| Formula | Symmetry | System | Functional | Result |
|---|---|---|---|---|
| Y3Fe4Ga4 | I-43m, #217 | - | DFT-HSE06 | N(E) within ~0.4 eV of E_F 0.516 states/eV per atom; electron spin polarization in an energy window around E_F -19.72 %; maximum atom-resolved spin moment 2.818 μB |
| Mo2W2Pd7Pt | Pmm2, #25 | - | DFT-PBEsol | N(E) within ~0.4 eV of E_F 0.595 states/eV per atom; ΔE_mix vs. Pmmn MoWPt4 and Pmmn MoWPd4 -5.856 meV per atom |
| Ru4Zn2SnGe | P4/mmm | neutral Ge-on-Zn antisite (8-fold site), 32-atom cell | r2SCAN+SOC | N(E) within ~0.4 eV of E_F 0.791 states/eV per atom |
| Mg3Ru2Ga3 | P-62m, #189 | neutral gallium on the magnesium site, supercell size: 24 atoms | DFT-HSE06 | N(E) within ~0.4 eV of E_F 0.376 states/eV per atom |